{"formula": "BaSrRu2O6", "sg": "Amm2", "case": "-1.2% equibiaxial strain in (001)", "xc": "MACE-MPA-0 (machine-learned potential)", "volume [Å³ per atom]": 13.0}
{"formula": "Ni4SiGe3", "sg": "Pm", "case": "-2% [010] uniaxial strain", "xc": "GGA-PBEsol", "volume [Å³ per atom]": 12.7}
{"formula": "W2Se3Te", "sg": "C2/m", "xc": "optB88-vdW", "volume [Å³ per atom]": 23.0}
{"formula": "Li3AgO3", "sg": "P42/mnm", "xc": "SevenNet-0 (machine-learned potential)", "volume [Å³ per atom]": 11.1}